crystal & symmetry & theory & directionally averaged hole effective mass (harmonic mean) [mₑ] \\
\hline
CdAl4P4Se & R3m & r2SCAN+D3(BJ)-ATM & 0.477 \\